single-layer α-In₂Se₃-structured Al₂S₂Se with atomic planes S/Al/S/Al/Se from the bottom up, reversed form, fourfold metal above, in the cell of the polar form with fourfold metal below / PBEsol (remark: not checked against measurements) / calculated band gap 2.3 eV
polar orthorhombic (Pca21) Hf₀.₅Zr₀.₅O₂ with Sr on 3.12% of the cation sites and compensating vacancies on 1.56% of the O sites, ε_xx = ε_yy = -3% referred to the polar phase's (001) plane, this phase's own lowest-energy orientation, one SQS realization, Zr₁₆Hf₁₅SrO₆₃ / r2SCAN+rVV10 (remark: not checked against measurements) / calculated band gap (counting any defect levels) 4.2 eV
polar orthorhombic (Pca21) Hf₀.₅Zr₀.₅O₂ with Cr on 18.8% of the cation sites and compensating vacancies on 4.69% of the O sites, fully relaxed, single Hf₁₃Zr₁₃Cr₆O₆₁ SQS / HSE06 on r2SCAN+rVV10 geometries (remark: not checked against measurements) / calculated band gap (counting any defect levels) 3.9 eV
(Ga, W) co-doped rutile TiO₂ with 2 Ga and 1 W on Ti sites in 16 formula units, most favourable arrangement found, vanishing stress tensor, Fmm2 / HSE06 on r2SCAN+rVV10 geometries (remark: not checked against measurements) / calculated band gap 3.4 eV
polar orthorhombic (Pca21) Hf₀.₇₅Zr₀.₂₅O₂ with Sr on 3.12% of the cation sites and compensating vacancies on 1.56% of the O sites, fully relaxed, single Hf₂₃Zr₈SrO₆₃ SQS / HSE06 on r2SCAN+rVV10 geometries (remark: not checked against measurements) / calculated band gap (counting any defect levels) 5.1 eV
3R-like WSi₂N₄ homobilayer with the stacking sequence AbBcBbA BcCaCcB, at 4 GPa vertical pressure, sites listed from the bottom up, capitals for anions / rev-vdW-DF2 with spin-orbit coupling (remark: not checked against measurements) / calculated band gap 1.7 eV
Zn₀.₆₇Mg₀.₃₃O in the NaCl (B1) structure containing 16.7% strontium on the metal sites, fully relaxed, single Zn₂₄Mg₁₆Sr₈O₄₈ SQS / HSE06 on r2SCAN+rVV10 geometries (remark: this method missed its lab check) / calculated band gap (counting any defect levels) 3.6 eV
wurtzite ZnO doped with 16.7% Co on the cation sites, zero external stress, single Zn₄₀Co₈O₄₈ SQS cell, lowest-lying free (unconstrained) switching path found, 48-f.u. cell / HSE06 on r2SCAN+rVV10 geometries (remark: a structure has almost no gap, so the k-mesh may be too coarse) / calculated band gap (at the transition state) 1.9 eV
polar orthorhombic (Pca21) Hf₀.₅Zr₀.₅O₂ with Lu on 6.25% of the cation sites and compensating vacancies on 1.56% of the O sites, (111) thin film, in-plane biaxial strain 0%, one Hf₁₅Zr₁₅Lu₂O₆₃ quasirandom supercell, homogeneous ferroelectric switching with the path passing through the tetragonal polymorph / HSE06 on r2SCAN+rVV10 geometries / calculated band gap (at the transition state) 5.4 eV
Li/P co-doped zinc-blende GaN (4.17% Li and 4.17% P, as fractions of cation sites), fully relaxed, single Ga₄₄Li₂P₂N₄₈ SQS / HSE06 on r2SCAN+rVV10 geometries (remark: this method missed its lab check) / calculated band gap (counting any defect levels) 1.7 eV
rock-salt MgO with 2 Hf for Mg and 2 Mg vacancies in 16 formula units, lowest arrangement found, stress-free, space group C2/m / DD-PBE0 on r2SCAN+rVV10 geometries (remark: not checked against measurements) / calculated band gap 7.3 eV
bilayer of BiTeI (Te-Bi-I from the bottom) on BiTeI (I-Bi-Te from the bottom) in AcB CaB stacking, stacking sequence read from the bottom up, capital letters denote anions / HSE06 on r2SCAN+rVV10 geometries (remark: not checked against measurements) / calculated band gap 1.7 eV
Mg and Zr co-doped wurtzite AlN (8.33% and 8.33% of cation sites, respectively), ε = +2% (biaxial), (0001) film, Al₄₀Mg₄Zr₄N₄₈ SQS supercell, collective wurtzite-to-wurtzite inversion via the layered-hexagonal geometry / HSE06 on r2SCAN+rVV10 geometries / calculated band gap (at the transition state) 2.8 eV
PtS₂ monolayer on a polar single-layer CuGaP₂Se₆ substrate, PtS₂(√3×√3)/polar layer(1×1), interlayer twist 30°, polar layer strained to commensurability, its Cu side at the interface, its dipole toward the interface / HSE06 on r2SCAN+rVV10 geometries (remark: not checked against measurements; the polarity is only the starting one, as the polar layer doesn't keep both) / calculated band gap 1.4 eV
polar orthorhombic (Pca21) Hf0.5Zr0.5O2, (101) film at +2% biaxial strain, one quasi-random Hf16Zr16O64 cell, uniform polarization reversal with the polar and spacer layers swapping roles / HSE06 on r2SCAN+rVV10 geometries (remark: another path to the same state is lower) / calculated band gap (at the transition state) 6.2 eV
bilayer of GaSe-type GaInS2 (S-Ga-In-S from the bottom) on GaSe in AbbA CbbC stacking, anion positions in capital letters, lowest plane first, strained to remove the lattice mismatch / optB86b-vdW (remark: not checked against measurements) / calculated band gap 1.3 eV
Sn-substituted perovskite SrHfO₃ (4 Sn on Hf sites per 8 formula units), one special quasirandom structure, stress-free, space group P1̄ / HSE06 on r2SCAN+rVV10 geometries (remark: not checked against measurements) / calculated band gap 5.0 eV
Zn and Zr co-doped wurtzite GaN (8.33% and 8.33% of cation sites, respectively), ε = 0% (biaxial), (0001) film, Ga₄₀Zn₄Zr₄N₄₈ SQS supercell, collective wurtzite-to-wurtzite inversion via the layered-hexagonal geometry / HSE06 on r2SCAN+rVV10 geometries / calculated band gap (at the transition state) 2.8 eV
ZnS with 4.17% cation-site Mg doping in the layered-hexagonal (h-BN-type) phase, layers held planar, fully relaxed, single Zn₄₆Mg₂S₄₈ SQS / HSE06 on r2SCAN+rVV10 geometries (remark: this method missed its lab check) / calculated band gap (counting any defect levels) 2.6 eV